DFT results

Crystal & Method & Work of separation [J/m²] & Shortest distance across [Å] & Interface dipole [eV] \\
\hline
ScPdSb(110) on ZnRh2O4(110) & r2SCAN+rVV10 & 3.58 & 2.01 & -0.367 \\
CoAsS(010) on Ca3Ti2O7(100) & r2SCAN+rVV10 & 0.694 & 2.82 & 0.926 \\
cubic GeTe(110) on Sr2GeSe4(100), coincidence cell 2 & r2SCAN+rVV10 & 0.509 & 2.57 & 1.30 \\
F-43m BAs(110) on Fm-3m CsH(100) & r2SCAN+rVV10 & 0.210 & 3.73 & 1.20 \\